DFT results

* a single Mo adatom at a B step (with a triangular microfacet) of Ag(111): transition-state theory on RPBE with r2SCAN+rVV10's prefactor (remark: the same calculation in r2SCAN+rVV10 missed its lab check on barriers; the adatom is metastable, as it's lower once it enters or rearranges the surface) ledge-diffusion hop rate per path along the step bottom at 25 °C 9.8e+07 s⁻¹, ledge-diffusion hop rate per path along the step bottom at 100 °C 6.9e+08 s⁻¹, ledge-diffusion hop rate per path along the step bottom at 250 °C 6.4e+09 s⁻¹, ledge-diffusion hop rate per path along the step bottom at 400 °C 2.2e+10 s⁻¹
* single bismuth adatom at the B-type step edge, with its triangular microfacet, on titanium (0001): transition-state theory on RPBE with PBEsol's prefactor (remark: the same calculation in r2SCAN+rVV10 missed its lab check on barriers) ledge-diffusion hop rate per path along the step bottom at 25 °C 5.3e+09 s⁻¹, ledge-diffusion hop rate per path along the step bottom at 100 °C 1.6e+10 s⁻¹, ledge-diffusion hop rate per path along the step bottom at 250 °C 5.9e+10 s⁻¹
* lone Ru adatom at a step of Pt(100) whose edge runs along a close-packed row: transition-state theory on PBEsol with r2SCAN+rVV10's prefactor (remark: the same calculation in r2SCAN+rVV10 missed its lab check on barriers) ledge-diffusion hop rate per path along the step bottom at 25 °C 0.00040 s⁻¹, ledge-diffusion hop rate per path along the step bottom at 100 °C 0.69 s⁻¹, ledge-diffusion hop rate per path along the step bottom at 250 °C 3300 s⁻¹, ledge-diffusion hop rate per path along the step bottom at 400 °C 370000 s⁻¹
* single zinc adatom at the B-type step edge, with its triangular microfacet, on copper (111): transition-state theory on PBEsol with r2SCAN+rVV10's prefactor (remark: the same calculation in r2SCAN+rVV10 missed its lab check on barriers) ledge-diffusion hop rate per path along the step bottom at 25 °C 1.7e+07 s⁻¹, ledge-diffusion hop rate per path along the step bottom at 100 °C 1.8e+08 s⁻¹, ledge-diffusion hop rate per path along the step bottom at 250 °C 2.7e+09 s⁻¹, ledge-diffusion hop rate per path along the step bottom at 400 °C 1.2e+10 s⁻¹
* one Zr adatom at the A step of Hf(0001), the step with a square microfacet: transition-state theory on r2SCAN+rVV10 with PBEsol's prefactor (remark: this method missed its lab check on barriers; the slab's magnetism may be an artefact) ledge-diffusion hop rate per path along the step bottom at 25 °C 480 s⁻¹, ledge-diffusion hop rate per path along the step bottom at 100 °C 45000 s⁻¹, ledge-diffusion hop rate per path along the step bottom at 250 °C 8e+06 s⁻¹, ledge-diffusion hop rate per path along the step bottom at 400 °C 1.4e+08 s⁻¹